* PdRhScMg, (110)-oriented film, roughly 11 angstroms thick: v2-sregTM electronic density of states near the Fermi level (within about 0.2 eV) 0.482 states/eV per atom
* Ni$_4$Fe$_5$Mn (P4mm, #99), (110)-oriented surface, thickness t = 6.9 Å: GGA-PBEsol electronic density of states near the Fermi level (within about 0.2 eV) 1.111 states/eV per atom, spin polarisation in the vicinity of the Fermi level -44.21 %, maximum local spin moment 3.866 Bohr magnetons
* TiHfCN (P4/mmm), (110) surface, 8.8 Å film: BLYP electronic density of states near the Fermi level (within about 0.2 eV) 0.245 states/eV per atom
* Hf2In5, (100) film, about 10 Å thick, with Tl for the outermost In: r²SCAN electronic density of states near the Fermi level (within about 0.2 eV) 0.649 states/eV per atom
* Co3PdNi6 (P21/m), (010) surface, 3.5 Å film: r²SCAN electronic density of states near the Fermi level (within about 0.2 eV) 1.063 states/eV per atom, spin polarisation in the vicinity of the Fermi level -79.30 %, maximum local spin moment 2.134 Bohr magnetons
* CoFe$_2$Mn (P$\bar{6}$m2, #187): GGA-PBEsol electronic density of states near the Fermi level (within about 0.2 eV) 1.294 states/eV per atom, average band velocity magnitude at E$_F$ 2.740 10⁵ m/s, spin polarisation in the vicinity of the Fermi level 6.56 %, polycrystalline shear modulus in the Voigt-Reuss-Hill approximation 170.0 GPa, Hill-averaged Young's modulus 409.6 GPa, C$_{11}$ 486.9 GPa
* VTa$_2$C$_2$, (11$\bar{2}$0)-oriented film, film thickness ~9 Å, plane indexed on the ordered lattice, Nb replacing the outermost Ta atoms: r²SCAN electronic density of states near the Fermi level (within about 0.2 eV) 0.450 states/eV per atom, spin polarisation in the vicinity of the Fermi level 12.58 %, maximum local spin moment 0.252 Bohr magnetons
* AuRuTi$_2$ (P4/mmm, #123): GGA-PBEsol electronic density of states near the Fermi level (within about 0.2 eV) 0.972 states/eV per atom, average band velocity magnitude at E$_F$ 3.196 10⁵ m/s, polycrystalline shear modulus in the Voigt-Reuss-Hill approximation 57.79 GPa, Hill-averaged Young's modulus 157.2 GPa, C$_{11}$ 290.8 GPa, C$_{12}$ 125.7 GPa